DFT results

Formula  Space group  Method  Volume [Å³ per atom]
Al₂Ba₂Be₄O₉  P3, #143  DFT (r2SCAN)  11.0
O  C2/m, #12  r2SCAN+D4  11.7